First-principles data

According to r2SCAN meta-GGA, a neutral Y vacancy (site 1 of 2) in monoclinic GaY₆Te₅ (space group C2/m, monoclinic) (supercell size: 36 atoms) has a density of states within about 0.4 eV of the Fermi level of 0.361 states/eV per atom.

According to HSE06 hybrid DFT, neutral H in an interstitial position in hexagonal Al₄Ag₆Y (space group P6̄m2, hexagonal) (supercell size: 33 atoms) has a density of states within about 0.4 eV of the Fermi level of 0.254 states/eV per atom.

At the DFT (PBEsol) level, hexagonal ZnZr₆Sb₂ (space group P6̄2m, hexagonal) shows a formation energy of -0.6 eV per atom.

According to optB88-vdW, Ge substituting for N (5-fold site) in K2BC3N3 (space group Fdd2) (1 in 12) (remark: doubtful: it includes the strain energy of another functional's geometry) has a substitution energy of 3.8 eV.